[MACE-MPA-0 (machine-learned potential)] SbTaO4 (Cmmm, #65): E_form = -2.23 eV/atom
[PBE+D3(BJ)] InSb3Se4Te2 (R3m): E_form = -0.29 eV/atom
[r2SCAN] TiHf2CN2 (P-3m1, #164): E_form = -1.72 eV/atom
[PET-MAD-S 1.6 (machine-learned potential)] scandium yttrium gallium nitride (ScYGaN3) (C2/c, #15): E_form = -1.36 eV/atom
[SevenNet-0 (machine-learned potential)] indium scandium oxide (In3ScO6) (R-3, #148), R-3 atomic arrangement with 50% mixed pairs: E_form = -2.07 eV/atom
[r2SCAN] intermetallic MnFePtNi (Cmmm, #65) (remark: doubtful: it includes the strain energy of another functional's geometry): E_form = -0.15 eV/atom
[PET-MAD-S 1.6 (machine-learned potential)] AsGaS2Te (Imm2, #44) (remark: doubtful: it relaxed to a cell whose proportions differ from the given one's by over 8%): E_form = -0.21 eV/atom
[LDA] TaMoPt4Si6 (Pm) (remark: doubtful: it includes the strain energy of another functional's geometry): E_form = -0.66 eV/atom
[vdW-DF-C09] indium gallium aluminum oxide (In2GaAlO6) (P-6m2, #187) (remark: doubtful: it includes the strain energy of another functional's geometry): E_form = -2.19 eV/atom
[SevenNet-l3i5 (machine-learned potential)] scandium indium gallium nitride (Sc2InGaN4) (Cmmm, #65): E_form = -0.88 eV/atom
[LAK] Al5P2As2Sb (R3m, #160) (remark: doubtful: it includes the strain energy of another functional's geometry): E_form = -0.52 eV/atom
[PET-OMAD-S (machine-learned potential)] intermetallic Zr3Ta2 (P3m1, #156): E_form = 0.17 eV/atom
[PBE+U] CoCsNO4 (Pna21, #33): E_form = -1.05 eV/atom
[PBE] Ta2NbAl9 (Fmmm): E_form = -0.36 eV/atom
[PBE+U] mercury iron fluoride (HgFeF5) (C2/c, #15): E_form = -2.24 eV/atom
[PET-OMat-S (machine-learned potential)] ZnHgSe2 (P-6m2) (remark: doubtful: it includes the strain energy of another functional's geometry): E_form = -0.23 eV/atom